Computed values

r2SCAN+rVV10 run on α-cristobalite SiO2(101) with a single-silanol density of 4.9 nm⁻², band of the bend of OH bonded to Si and Zr (mixed with the Si-O stretch of OH bonded to Si; one mode per cell) at the reacting site before the step Zr-O-H* + Hf(NMe2)4 → Zr-O-Hf(NMe2)3* + HNMe2 (earlier: ZrCl4 binds at O-H and loses Cl as HCl, then H2O replaces the grafted group's Cl with OH, releasing HCl (three times)), cell area 1.6 nm² (remark: such values missed their lab check in r2SCAN+rVV10) finished: harmonic vibrational frequency = 990 cm-1